Calculated properties

An In atom (bonded to 5 O; to 6 O without the defect; 2.47 Å from the defect) at an O vacancy holding one H (charge +1; as H on metal; the missing O was bonded to 3 In and 1 Zn; nearest metals Zn at 1.8 Å, In at 2.1 Å, In at 2.4 Å, In at 2.5 Å and Ga at 3.6 Å) in InGaZnO4 in the amorphous phase was studied in LAK on r2SCAN geometries (remark: such values missed their lab check, which had only other elements; a learned potential made the glass), where its quadrupole coupling C_Q of ¹¹⁵In equals -194 MHz.